DFT results

Task: estimate the r2SCAN result for the Sn_{Al} defect in UPd5Al2 [I4/mmm] (25% Sn doping).
Answer: density of states within about 0.4 eV of the Fermi energy 0.564 states/eV per atom, spin polarization ratio near the Fermi energy 58.35 %, total spin moment ms of the cell 4.712 Bohr magnetons and largest atomic spin magnetic moment 2.399 Bohr magnetons

Experimentally, MgSiO3 (enstatite, Pbca) has a band gap of 8.8 eV (300 K, normal-incidence specular reflectance).
Q: What does r2SCAN+D3(BJ) give for akimotoite (MgSiO3) [R-3]?
A: The calculated largest gap near EF is 7.232 eV and the calculated HOMO-LUMO gap is 7.232 eV.

Task: estimate the r2SCAN result for the CaAu4Ag2(101) surface [I4/mmm] (8.5 Å thick layer).
Answer: γ_surf 0.93 J m-2

Q: What does r2SCAN give for MgO8Cl2 [P21/c]?
A: The a-axis length is 4.876 Å, the length of lattice vector b is 8.484 Å and the lattice constant c is 7.868 Å.

Q: What does HSE06 give for the Pt_{La}^{0} defect in La2NiPtO6 [C2/m] (30 atoms per supercell, pure elements as reference) (remark: not the ground state; doubtful)?
A: The formation enthalpy is 9.74 eV.

Q: What does PBEsol+DMFT give for iron(III) tantalate (FeTaO4) [C2/m]?
A: The largest persistent d-electron local moment in the paramagnet is 4.703 Bohr magnetons and the maximum instantaneous local moment of a d shell is 4.731 Bohr magnetons.

Task: estimate the HSE06 result for the V_{Cu}^{0} defect (site 1 of 2) in Ti2RhPtCu2Al2 [P-4m2] (32 atoms per supercell, pure elements as reference) (remark: doubtful: it includes the strain energy of another functional's geometry).
Answer: formation enthalpy 0.52 eV

Task: estimate the PBEsol result for CsKLaBiSe4 [P2/m].
Answer: Hill-averaged shear modulus GH 18.27 GPa, E_VRH 46.64 GPa, maximum phonon frequency at Γ (simulation cell) 165.4 cm⁻¹, energy of mixing ΔE_mix (reference states: Cs2LaBiSe4 and K2LaBiSe4, both in space group P2/m) 19.34 meV/atom, Poisson's ratio from the Hill-averaged bulk and shear moduli 0.277 and longitudinal wave velocity of the polycrystalline aggregate 3.344 km/s